| crystal | functional | remark | magnetic moment [μB/atom] |
|---|---|---|---|
| pyrochroite H2MnO2 | SCAN | not the ground state | 1.00 |